DFT results

- Mg<sub>2</sub>AgInSe<sub>4</sub> in I-42m, under an applied pressure of 3 GPa: DFT (PBEsol) (remark: doubtful) total (electronic + ionic) dielectric constant 8.9
- NiCu<sub>2</sub>Sn<sub>4</sub> in C2/m, uniaxially strained by +1% along [001]: DFT-LDA volume 18.1 Å3/atom
- SrAuZnSi<sub>2</sub> in I-4m2: HSE12s calculated bandgap energy 0.00 eV
- LaIn<sub>2</sub>BiTe<sub>4</sub> in P2/m, biaxially strained by +3.6% in the (001) plane: DFT-LDA frequency of the lowest Γ-point optical mode (negative values denote imaginary frequencies) 13.67 cm⁻¹
- AgTl2AlF6 in Fm-3m: DFT (PBEsol) volume 15.2 Å3/atom
- MgZn<sub>3</sub>Te<sub>4</sub> in P-43m, biaxially strained by +3% in the (110) plane: r2SCAN meta-GGA ΔE vs. the undeformed cell 14.14 meV per atom, average in-plane normal stress (+ tensile, − compressive) 2.470 GPa
- Ti<sub>4</sub>IrPd in P4/mmm: PET-OMat-S (machine-learned potential) incompressibility 152 GPa
- MgSnP<sub>2</sub> in I-42d, uniaxially strained by +2.4% along [110]: r2SCAN meta-GGA unit cell dimension a 5.972 angstrom, lattice parameter c 11.33 angstrom, mass per unit volume 3.371 g/cm^3, avg. NN distance r<sub>NN</sub> 2.528 angstrom, minimum distance from Mg to its nearest neighbors 2.550 angstrom, distance from Mg to its farthest first-shell neighbor 2.569 angstrom